{"formula": "MoO3(100) (Pnma) grown on Ga2AsP(100) (P-4m2) [zincblende (110)]", "xc": "r2SCAN+rVV10", "interface separation energy [J/m²]": 0.483, "d_min (film–substrate) [Å]": 1.98, "interfacial dipole energy [eV]": 1.15}
{"formula": "Sb2Te3(0001) (R-3m) grown on ZnPtF6(01-12) (R-3)", "xc": "r2SCAN+rVV10", "interface separation energy [J/m²]": 0.322, "d_min (film–substrate) [Å]": 2.87, "interfacial dipole energy [eV]": -1.86}
{"formula": "TmNi2RuBe2", "sg": "Cmmm", "xc": "DFT (LDA)", "bulk modulus K [GPa]": 175}
{"formula": "BAs(110)–Au interface", "xc": "r2SCAN with HSE06 band edges", "remark": "this method failed a lab check: a barrier's change between two contacts on one III–V crystal; this method failed a lab check: a barrier's change between two nitrides or other such compounds on Si or Ge", "n-type Schottky barrier height [eV]": 1.30, "p-type Schottky barrier height [eV]": 0.464}